Simulation summary

Calculations on In3Ga3P5As (P3m1) with PET-MAD-S 1.6 (machine-learned potential) (remark: without LO-TO splitting) yield a highest zone-center phonon of 375 cm-1.